formula, system, experiment, method, remark, result
corundum-type titanium sesquioxide, -, band gap = 0.1 eV, HSEsol, -, calculated E_g 1.41 eV
rock-salt sodium iodide, on the r2SCAN+rVV10 structure, "bulk modulus = 15.1 GPa (NaCl structure, 298 K, adiabatic)", RPA, "on PBEsol's orbitals, and not r²SCAN's", bulk modulus B_0 17 GPa